{"compound": "ordered In₀.₂Sc₀.₆Al₀.₂N", "space_group": "R3m", "method": "MACE-MPA-0 (machine-learned potential)", "Voigt–Reuss–Hill shear modulus [GPa]": 118.9, "Young's modulus E in the Hill approximation [GPa]": 297.8, "elastic stiffness c11 [GPa]": 391.7, "elastic stiffness c12 [GPa]": 139.3, "elastic stiffness c13 [GPa]": 91.69, "elastic stiffness c33 [GPa]": 377.5}